MACE-MPA-0 (machine-learned potential) run on KYSn2O6 [I-42m] (remark: without LO-TO splitting) finished: highest phonon wavenumber at q = 0 (without LO–TO splitting) = 703 cm^-1
GGA-PBEsol run on ScGaGeSiO7 [P1], (001)-plane biaxial strain: -2% (remark: without LO-TO splitting) finished: highest phonon wavenumber at q = 0 (without LO–TO splitting) = 1042 cm^-1